Calculated properties

According to LC-ωPBE-D3(BJ)/SMD//B3LYP-D4 with no outer waters, the aqueous conversion of [Cu(C5H7O2)2(H2O)2] (octahedral, doublet, ligand bound by 4 carbonyl O) to [Cu(C5H7O2)2(H2O)] (square pyramidal, doublet, ligand bound by 4 carbonyl O) (balanced by liquid water; ligand, in any protonation state: acetylacetonate) (remark: not checked against measurements) has a ΔG° at 25 °C of -11.0 kJ/mol.
At the ωB97M-V/SMD//B3LYP-D4 with 12 explicit outer waters and a learned potential's vibrations level, the aqueous conversion of [Ce(C7H4O3)(H2O)6]⁺ (square antiprismatic, doublet, ligand bound by 1 carboxyl O and 1 phenolic O) to [Ce(C7H4O3)(H2O)7]⁺ (tricapped trigonal prismatic, doublet, ligand bound by 1 carboxyl O and 1 phenolic O) (balanced by liquid water; ligand, in any protonation state: salicylate) (remark: not checked against measurements; unsure by about 10 kJ/mol) shows a ΔG° at 25 °C of 21.0 kJ/mol.
At the PBE0-D3(BJ)/SMD//B3LYP-D4 with no outer waters level, the aqueous conversion of [Ce(C6H6O7)(H2O)6]⁺ (capped square antiprismatic, doublet, ligand bound by 1 alcohol OH and 2 carboxyl O, protonated at carboxyl O and coordinated alcohol O) to [Ce(C6H6O7)(H2O)5]⁺ (square antiprismatic, doublet, ligand bound by 1 alcohol OH and 2 carboxyl O, protonated at carboxyl O and coordinated alcohol O) (balanced by liquid water; ligand, in any protonation state: citrate) (remark: not checked against measurements) shows a ΔG° at 25 °C of 5.1 kJ/mol.
At the LC-ωPBE-D3(BJ)/SMD//B3LYP-D4 with no outer waters level, the aqueous conversion of [Sn(C2H7O7P2)(H2O)4]⁺ (roughly square pyramidal, singlet, ligand bound by 1 phosphoryl O, protonated at alcohol O and phosphoryl O ×3) to [Sn(C2H7O7P2)(H2O)2]⁺ (seesaw, singlet, ligand bound by 2 phosphoryl O, protonated at alcohol O and phosphoryl O ×3) (balanced by liquid water; ligand, in any protonation state: 1-hydroxyethane-1,1-diphosphonate) (remark: not checked against measurements) shows a ΔG° at 25 °C of -16.8 kJ/mol.
At the PBE0-D3(BJ)/SMD//B3LYP-D4 with no outer waters level, the aqueous conversion of [Pt(C2O4)(OH)2(H2O)2] (octahedral, singlet, ligand bound by 2 carboxyl O) to [Pt(C2HO4)(OH)3(H2O)2] (octahedral, singlet, ligand bound by 1 carboxyl O, protonated at carboxyl O) (balanced by liquid water; ligand, in any protonation state: oxalate) (remark: not checked against measurements) shows a ΔG° at 25 °C of 29.3 kJ/mol.
According to PBE0-D3(BJ)/SMD//B3LYP-D4 with no outer waters, the aqueous conversion of [CeO(C2H5NO2)(H2O)5]²⁺ (pentagonal bipyramidal, singlet, ligand bound by 1 carboxyl O, protonated at amine N) to [CeO(C2H5NO2)(H2O)4]²⁺ (pentagonal bipyramidal, singlet, ligand bound by 2 carboxyl O, protonated at amine N) (balanced by liquid water; ligand, in any protonation state: glycinate) (remark: not checked against measurements) has a ΔG° at 25 °C of -4.4 kJ/mol.
According to r2SCAN-D4/SMD//B3LYP-D4 with no outer waters, the aqueous conversion of [WO2(H3SiO4)2(OH)]⁻ (distorted trigonal bipyramidal, singlet, ligand bound by 2 O, protonated at O ×6) to [WO2(H2SiO4)(H3SiO4)(H2O)]⁻ (octahedral, singlet, ligand bound by 3 O, protonated at O ×5) (balanced by liquid water; ligand, in any protonation state: silicate) (remark: not checked against measurements) has a ΔG° at 25 °C of 13.3 kJ/mol.
According to r2SCAN-D4/SMD//B3LYP-D4 with no outer waters, the aqueous conversion of [Hf(C6H5O7)(H2O)5]⁺ (square antiprismatic, singlet, ligand bound by 1 alcohol O and 2 carboxyl O, protonated at carboxyl O) to [Hf(C6H5O7)(H2O)4]⁺ (capped trigonal prismatic, singlet, ligand bound by 1 alcohol O and 2 carboxyl O, protonated at carboxyl O) (balanced by liquid water; ligand, in any protonation state: citrate) (remark: not checked against measurements) has a ΔG° at 25 °C of 5.0 kJ/mol.
At the ωB97M-V/SMD//B3LYP-D4 with 12 explicit outer waters and a learned potential's vibrations level, the aqueous conversion of [Bi(C4H3O6)(H2O)3] (octahedral, singlet, ligand bound by 1 alcohol O and 2 carboxyl O, protonated at alcohol O) to [Bi(C4H3O6)(H2O)5] (dodecahedral, singlet, ligand bound by 1 alcohol O and 2 carboxyl O, protonated at alcohol O) (balanced by liquid water; ligand, in any protonation state: L-tartrate) (remark: not checked against measurements; unsure by about 10 kJ/mol) shows a ΔG° at 25 °C of 8.0 kJ/mol.
At the ωB97M-V/SMD//B3LYP-D4 with no outer waters level, the aqueous conversion of [WO2(C2H4NO2)(OH)2]⁻ (distorted octahedral, singlet, ligand bound by 1 O on N and 1 carbonyl O, protonated at amide N) to [WO3(C2H4NO2)]⁻ (trigonal bipyramidal, singlet, ligand bound by 1 O on N and 1 carbonyl O, protonated at amide N) (balanced by liquid water; ligand, in any protonation state: acetohydroxamate) (remark: not checked against measurements) shows a ΔG° at 25 °C of 3.8 kJ/mol.
At the ωB97M-V/SMD//B3LYP-D4 with no outer waters level, the aqueous conversion of [Zr(C3H7NO2)(OH)4(H2O)] (distorted octahedral, singlet, ligand bound by 1 carboxyl O, protonated at amine N) to [Zr(C3H6NO2)(OH)3(H2O)] (octahedral, singlet, ligand bound by 1 amine N and 1 carboxyl O) (balanced by liquid water; ligand, in any protonation state: β-alaninate) (remark: not checked against measurements) shows a ΔG° at 25 °C of -10.6 kJ/mol.
According to ωB97M-V/SMD//B3LYP-D4 with no outer waters, the aqueous conversion of [Ta(C2O4)3(H2O)2]⁻ (dodecahedral, singlet, ligand bound by 6 carboxyl O) to [Ta(C2HO4)(C2O4)2(OH)]⁻ (pentagonal bipyramidal, singlet, ligand bound by 6 carboxyl O, protonated at carboxyl O) (balanced by liquid water; ligand, in any protonation state: oxalate) (remark: not checked against measurements) has a ΔG° at 25 °C of -8.5 kJ/mol.